Calculations on TaRh7Se36Cl24 (P1) with r2SCAN+rVV10 (remark: the magnetic order is undecided) yield a maximum local moment m_max of 0.43 Bohr magnetons and a magnetisation μ0M of 0.01 T.